DFT results

Within SevenNet-l3i5 (machine-learned potential), Ag2BaCaF2SeTe (Imm2) is found to have a volume of 22.7 Å³/atom.
A neutral V(Zr) center (14-fold site) in Zr3Mn2Au intermetallic (P4/mmm) (24-atom cell, μi = μi(pure element)) was studied in PET-OMat-S (machine-learned potential), where its E_f equals 4.05 eV.